Calculated properties

Calculations on an O atom (of a hydroxyl; neighbours Zn at 2.00 Å (which has 4 O), Zn at 2.03 Å (4 O), Zn at 2.04 Å (4 O); H at 0.978 Å; 0.98 Å from the defect) at interstitial H (charge +1; as a hydroxyl; nearest metals Zn at 2.3 Å, Zn at 2.6 Å, Zn at 2.6 Å, Zn at 2.7 Å and Ga at 2.8 Å) in amorphous-phase InGaZnO$_{4}$ with LAK with a full core hole on r²SCAN geometries (remark: such values missed their lab check; a learned potential made the glass) yield a defect-induced shift of the same atom's O K-edge onset of 2.12 eV and an O K-edge NEXAFS centroid shift referenced to the same atom without the defect of 0.95 eV.